Calculated properties

RbTiBr3 in P-1, no. 2, (011) slab, terminated by RbBr over 2 Br, from the bulk band edges | r²SCAN+U+rVV10 | electron affinity 2.01 eV
PKU-5 (Al4B6O15), (11-20) surface, ending in O over B, from the bulk band edges | HSE06 | electron affinity 1.13 eV
AlCr5Se8 in F-43m, no. 216, (111) slab, terminated by a half layer of Cr over Al, from the bulk band edges | HSE06 | electron affinity 4.34 eV
K2HgCl4·H2O in Pbam, (001) surface, ending in 2 H over 2 Cl, from the bulk band edges | r²SCAN | electron affinity 3.81 eV
Rh2O3(II)-type Fe2O3, (100) slab, terminated by O over Fe, from the bulk band edges | r²SCAN+U | electron affinity 3.98 eV; vs experimental value: Fe2O3 (α, R-3c): electron affinity = 4.5 eV
AgCoPO4 in P-1, no. 2, (011) slab, terminated by O over O and AgCoP, from the bulk band edges | r²SCAN+U | electron affinity 3.74 eV
La3MnAlS7 in P63, no. 173, (11-20) slab, terminated by La over LaS2, from the bulk band edges | HSE06 | electron affinity 1.66 eV
Ca2LuRuO6 in P21/c, no. 14, (10-1) slab, terminated by O over O, O and Ca, from the bulk band edges | r²SCAN | electron affinity 4.19 eV
LiCaUF8 in I-4, (101) surface, ending in F over F and CaF, from the bulk band edges | r²SCAN+U | electron affinity 5.40 eV
Cs3AlTe3 in P21/c, no. 14, (100) slab, terminated by Cs over CsTe, from the bulk band edges | HSE06 | electron affinity 0.98 eV
NaHF2 in Pnnm, no. 58, (001) slab, terminated by NaHF2 over NaHF2, from the bulk band edges | HSE06 | electron affinity 0.31 eV
fergusonite GdTaO4 in C2/c, no. 15, (11-1) slab, terminated by O over Gd, from the bulk band edges | HSE06 | electron affinity 0.83 eV